## Mn5Si3B (P63/mcm), (11-22) surface
RPBE results
ΔE_ads of undissociated CO at the RPBE level: -1.48 eV